Computed values

We ran r2SCAN on In-site Pb (Pb_In) in orthorhombic La₂InBi₅ in Cmmm (1 out of 4) and found that its density of states within about 0.4 eV of the Fermi energy is 0.556 states/eV per atom.
When the (100) surface plane of tetragonal V₈N in P4₂/mnm (thickness t = 17.2 Å) is calculated with LDA (remark: doubtful: it includes the strain energy of another functional's geometry), the surface energy γ is 3.12 J m-2.
We ran TPSS on a 2D form of In₂Ga₂S₃Se (remark: doubtful) and found that its E_vac − E_VBM is 6.26 eV.
When the (101̄0) surface plane of trigonal Nb₃W₂Mo₄ in P3̄m1 (thickness t = 11.7 Å) is calculated with PBEsol, the surface energy γ is 3.36 J m-2.
We ran SevenNet-0 (machine-learned potential) on a neutral Nb vacancy in PdNb2S6 in C2/m (27-atom cell, from the pure elements) (remark: doubtful: it includes the strain energy of another functional's geometry) and found that its energy of formation is 4.71 eV.
We ran PBEsol on the (100) surface plane of tetragonal SrTe₂ in I4/mcm (thickness t = 13.8 Å) and found that its surface energy γ is 0.47 J m-2.
We ran mBJ on Sn-site As (As_Sn) (5-fold site) in monoclinic Sr₄Sn₄O₁₁ in Pm (1 out of 8) and found that its calculated energy gap between occupied and unoccupied states is 0.000 eV.
We ran r2SCAN on the (101) surface plane of tetragonal Y₅RhPd₄ in P4/mmm (thickness t = 6.8 Å) and found that its density of states within about 0.2 eV of the Fermi energy is 0.633 states/eV per atom.